First-principles data

Crystal & System & Method & Remark & C 1s BE (vs. E_vac of the adsorbate-free surface, one-point calibration to experiment) [eV] \\
\hline
amorphous SiO2 after drying, with 1.4 free OH/nm² and exposed, strained Si centers & C atom (in C2H4; bonded to 2 H and C, and to Si of the surface) of reacted C2H4 (inserted into a surface Si-O bond), at a coverage of 0.69/nm² & HSE06 ΔSCF on r2SCAN+rVV10 geometries & its lab check passed, but had no case like this; one small patch, and a learned potential made the glass; the surface is metastable, as it has a lower form; other products may be lower & 290.46 \\